Calculated properties

Q: What does rev-vdW-DF2 give for a sheet of NbMoS4 (Pmmn) (1 layer)?
A: The DOS near EF (about ±0.2 eV) is 0.532 states/eV per atom.

Q: What does DFT (LDA) give for TaNi2Al3 (P4/mmm)?
A: The DOS near EF (about ±0.2 eV) is 0.384 states/eV per atom.

Q: What does rVV10 give for a 2D sheet of Hf3S2SeTe3 (Cm) (2 layers)?
A: The DOS near EF (about ±0.2 eV) is 0.175 states/eV per atom.

Q: What does DFT-HSE06 give for the (110) surface of CaZrIr2 (P4/mmm) (6.8 Å film)?
A: The DOS near EF (about ±0.2 eV) is 0.448 states/eV per atom.

Task: estimate the DFT-r2SCAN result for the (10-10) surface of Ti2Co3Ge (P6_3/mmc) (8.3 Å film).
Answer: DOS near EF (about ±0.2 eV) 1.097 states/eV per atom

Q: What does r²SCAN+SOC give for the (110) surface of Y2PtIn (P4/mmm) (5.0 Å film)?
A: The DOS near EF (about ±0.2 eV) is 0.824 states/eV per atom.

Q: What does DFT (LDA) give for the (100) surface of NpAsTe (P4/nmm) (10.1 Å film)?
A: The DOS near EF (about ±0.2 eV) is 3.142 states/eV per atom, the spin polarization near the Fermi level is 95.31 % and the max. atomic spin moment ms is 3.583 μ_B.

Q: What does MGGAC give for the (10-10) surface of In6Sn (R-3) (8.1 Å film) (remark: doubtful)?
A: The DOS near EF (about ±0.2 eV) is 0.349 states/eV per atom.

Q: What does DFT (LDA) give for the (001) surface of AuO (C2/c) (10.2 Å film)?
A: The DOS near EF (about ±0.2 eV) is 0.736 states/eV per atom.

Q: What does DFT-PBEsol give for the (110) surface of TiTaNbRh (P4mm) (6.7 Å film)?
A: The DOS near EF (about ±0.2 eV) is 1.337 states/eV per atom.

Task: estimate the AM05 result for the (001) surface of Ca8PtIn2 (C2/m) (20.2 Å film).
Answer: DOS near EF (about ±0.2 eV) 0.896 states/eV per atom

Task: estimate the DFT-PBEsol result for the (110) surface of Rh2CuAl (Fm-3m) (4.2 Å film) (remark: doubtful).
Answer: DOS near EF (about ±0.2 eV) 1.237 states/eV per atom

Task: estimate the DFT-HSE06 result for the (11-20) surface of Zr2TaC2N (P3m1) (8.1 Å film).
Answer: DOS near EF (about ±0.2 eV) 0.285 states/eV per atom

Q: What does DFT-PBEsol give for the (100) surface of ScCuB (Cmcm) (6.8 Å film)?
A: The DOS near EF (about ±0.2 eV) is 0.679 states/eV per atom.

Q: What does DFT (LDA) give for the (110) surface of HfTiPdCu (P4mm) (9.1 Å film)?
A: The DOS near EF (about ±0.2 eV) is 0.744 states/eV per atom.

Task: estimate the DFT-r2SCAN result for the (110) surface of ZrNbRu2 (Fm-3m) (4.5 Å film).
Answer: DOS near EF (about ±0.2 eV) 0.812 states/eV per atom

Task: estimate the DFT-HSE06 result for Pt5Pd (P4/mmm).
Answer: DOS near EF (about ±0.2 eV) 1.283 states/eV per atom

Q: What does DFT (LDA) give for the (10-10) surface of RhSn (P6_3/mmc) (10.1 Å film) (remark: doubtful)?
A: The DOS near EF (about ±0.2 eV) is 0.321 states/eV per atom.

Q: What does DFT-PBEsol give for the (001) surface of CrCo2 (Cmcm) (3.9 Å film) (remark: doubtful)?
A: The DOS near EF (about ±0.2 eV) is 1.220 states/eV per atom, the spin polarization near the Fermi level is -12.32 % and the max. atomic spin moment ms is 1.012 μ_B.

Q: What does optPBE-vdW give for the (10-11) surface of Mg8Ag6Sn (R-3) (12.8 Å film)?
A: The DOS near EF (about ±0.2 eV) is 0.409 states/eV per atom.

Q: What does r²SCAN+SOC give for La2Pd6Zn (P-3m1)?
A: The DOS near EF (about ±0.2 eV) is 0.244 states/eV per atom.

Task: estimate the HISS result for Ni5GeS2 (I4/mmm).
Answer: DOS near EF (about ±0.2 eV) 0.389 states/eV per atom

Task: estimate the HLE17 result for Nb2WCrC2 (P4mm).
Answer: DOS near EF (about ±0.2 eV) 0.596 states/eV per atom

Task: estimate the HISS result for the (110) surface of rock-salt ScSe (Fm-3m) (21.0 Å film).
Answer: DOS near EF (about ±0.2 eV) 0.477 states/eV per atom

Task: estimate the BEEF-vdW result for the (010) surface of Ni2AuAgSn4 (C2/m) (8.2 Å film).
Answer: DOS near EF (about ±0.2 eV) 0.665 states/eV per atom

Q: What does DFT-r2SCAN give for the (001) surface of FeCo6Ni5 (Immm) (15.5 Å film)?
A: The DOS near EF (about ±0.2 eV) is 0.859 states/eV per atom, the spin polarization near the Fermi level is -68.00 % and the max. atomic spin moment ms is 2.990 μ_B.

Task: estimate the DFT-PBEsol result for HfZr4Zn5 (P4/mmm).
Answer: DOS near EF (about ±0.2 eV) 0.233 states/eV per atom, Voigt–Reuss–Hill shear modulus 53.01 GPa, Young's modulus (Voigt–Reuss–Hill average) 138.7 GPa, single-crystal elastic constant C11 158.5 GPa, single-crystal elastic constant C12 101.1 GPa and single-crystal elastic constant C13 101.5 GPa

Task: estimate the DFT-r2SCAN result for BaPt2In (R-3m).
Answer: DOS near EF (about ±0.2 eV) 0.393 states/eV per atom and mean Fermi velocity ⟨vF⟩ 5.859 10⁵ m/s

Task: estimate the MS-B86bl result for a (010) film of Al2Cu (about 8 Å thick ({110} on the underlying cubic axes)) (remark: doubtful).
Answer: DOS near EF (about ±0.2 eV) 0.283 states/eV per atom

Q: What does HSEsol give for RuCo4Al5 (P4/mmm)?
A: The DOS near EF (about ±0.2 eV) is 0.168 states/eV per atom.

Q: What does MS1 give for the (100) surface of Sr2In3Bi2 (C2/m) (16.8 Å film)?
A: The DOS near EF (about ±0.2 eV) is 0.411 states/eV per atom.

Task: estimate the rev-vdW-DF2 result for the (100) surface of Sc2Pd2Sn (P4/mbm) (15.0 Å film).
Answer: DOS near EF (about ±0.2 eV) 0.543 states/eV per atom